Simulation summary

At the SCAN+rVV10 level, cubic Sc₄Sb₃Se [No. 221] shows a volume per atom of 24 A^3/atom. At the PET-OMAD-S (machine-learned potential) level, Cs2AgIrCl6 [P-3m1] shows a volume per atom of 29 A^3/atom. According to PBEsol, triclinic GePb₂Si₂C₄Sn [No. 1] (+1% uniaxial strain along [001]) has a volume per atom of 16 A^3/atom. At the r2SCAN level, Sr3CuAg2As3 [R32] (at 4 GPa) shows a volume per atom of 23 A^3/atom.